Within r²SCAN, tetragonal Fe2CoNiN (#123) is found to have a V/N of 10.6 Å3/atom. Within r²SCAN, Ba3Cu2Ga3 (C2/m) is found to have a mean atoms-in-molecules (AIM) basin volume for Ba of 30.3 Å^3, a mean atoms-in-molecules (AIM) basin volume for Cu of 20.0 Å^3 and a mean atoms-in-molecules (AIM) basin volume for Ga of 32.5 Å^3. Within r²SCAN, tetragonal ZrNi5Sb (#123) is found to have a mean Bader effective charge QB of Zr of 1.58 e, a mean Bader effective charge QB of Ni of -0.34 e and a mean Bader effective charge QB of Sb of 0.13 e. tetragonal Rh5InAl4 (#123) was studied in r²SCAN, where its Al 3p orbital occupancy per atom equals 2.0 and its DOS-weighted average of E − EF over occupied Al 3p states equals -4.58 eV. Within r²SCAN, rhombohedral Hf2WMn3 (#166) is found to have a mean atoms-in-molecules (AIM) basin volume for Hf of 14.4 Å^3, a mean atoms-in-molecules (AIM) basin volume for W of 20.3 Å^3 and a mean atoms-in-molecules (AIM) basin volume for Mn of 14.6 Å^3. Within r²SCAN, tetragonal Ca2NiZn4Ga3 (#115) is found to have a resistivity × MFP, worst axis of 23.3 ×10⁻¹⁶ Ω m². orthorhombic Tl2BaPaCl8 (#47) was studied in r2SCAN+rVV10, where its magnetic moment per atom equals 0.00 μB/atom. orthorhombic VMnAs (#62) was studied in r²SCAN, where its V 3d orbital occupancy per atom equals 4.0, its DOS-weighted average of E − EF over occupied V 3d states equals -1.95 eV, its Mn 3d orbital occupancy per atom equals 5.8, its DOS-weighted average of E − EF over occupied Mn 3d states equals -2.82 eV, its As 4s orbital occupancy per atom equals 1.6 and its DOS-weighted average of E − EF over occupied As 4s states equals -12.60 eV.